{"formula": "association equilibrium [WO4]²⁻ + C6H5NO2 ⇄ [WO3(C6H4NO2)(OH)]²⁻ in aqueous medium", "case": "ligand, in any protonation state: picolinate", "xc": "r2SCAN-D4/SMD//B3LYP-D4 with 12 explicit outer waters", "remark": "not checked against measurements, and ωB97M-V/SMD's mean absolute error on binding constants is 2.5 log units", "log_10 K (25 °C)": 2.7}
{"formula": "the aqueous equilibrium [As(HPO4)(OH)4]⁻ + H3PO4 ⇌ [As(H2PO4)2(OH)4]⁻", "case": "ligand, in any protonation state: phosphate", "xc": "ωB97M-V/SMD//B3LYP-D4 with 12 explicit outer waters", "remark": "not checked against measurements, and ωB97M-V/SMD's mean absolute error on binding constants is 2.5 log units", "log_10 K (25 °C)": -4.3, "ΔG°_rxn(25 °C) [kJ mol⁻¹]": 24.4}
{"formula": "solution-phase reaction [WO3(OH)]⁻ + C7H6O3 ⇌ [WO2(C7H4O3)(OH)(H2O)]⁻ in water", "case": "ligand, in any protonation state: salicylate", "xc": "r2SCAN-D4/SMD//B3LYP-D4 with no outer waters", "remark": "not checked against measurements, and ωB97M-V/SMD's mean absolute error on binding constants is 9.3 log units", "log_10 K (25 °C)": 2.0}
{"formula": "aqueous-phase ligand substitution step [WO4]²⁻ + C2H5NO2 ⇄ [WO3(C2H3NO2)]²⁻ + H2O", "case": "ligand, in any protonation state: acetohydroxamate", "xc": "PBE0-D3(BJ)/SMD//B3LYP-D4 with no outer waters", "remark": "not checked against measurements, and ωB97M-V/SMD's mean absolute error on binding constants is 9.3 log units", "log_10 K (25 °C)": 0.8}
{"formula": "aqueous ligand-exchange step [Ge(OH)5]⁻ + C2H6O2 = [Ge(C2H4O2)(OH)3]⁻ + 2 H2O", "case": "ligand, in any protonation state: ethylene glycol", "xc": "ωB97M-V/SMD//B3LYP-D4 with 12 explicit outer waters", "remark": "not checked against measurements, and ωB97M-V/SMD's mean absolute error on binding constants is 2.5 log units", "log_10 K (25 °C)": 3.6, "ΔG°_rxn(25 °C) [kJ mol⁻¹]": -20.6}
{"formula": "the aqueous equilibrium [Hf(OH)2(H2O)6]²⁺ + C4H6O5 ⇌ [Hf(C4H4O5)(H2O)5]²⁺ + 3 H2O", "case": "ligand, in any protonation state: L-malate", "xc": "r2SCAN-D4/SMD//B3LYP-D4 with no outer waters", "remark": "not checked against measurements, and ωB97M-V/SMD's mean absolute error on binding constants is 9.3 log units", "log_10 K (25 °C)": 7.3}
{"formula": "ligand-exchange equilibrium [B(H3SiO4)(OH)2] + H4SiO4 ⇌ [B(H3SiO4)2(OH)] + H2O in water", "case": "ligand, in any protonation state: silicate", "xc": "ωB97M-V/SMD//B3LYP-D4 with no outer waters", "remark": "not checked against measurements, and ωB97M-V/SMD's mean absolute error on binding constants is 9.3 log units", "log_10 K (25 °C)": -2.5, "ΔG°_rxn(25 °C) [kJ mol⁻¹]": 14.0}
{"formula": "ligand-exchange equilibrium [ReO3(OH)(H2O)] + C2H4O2 ⇌ [ReO3(C2H4O2)(OH)] + H2O in water", "case": "ligand, in any protonation state: acetate", "xc": "ωB97M-V/C-PCM//B3LYP-D4 with no outer waters", "remark": "not checked against measurements, and ωB97M-V/SMD's mean absolute error on binding constants is 9.3 log units", "log_10 K (25 °C)": -1.7}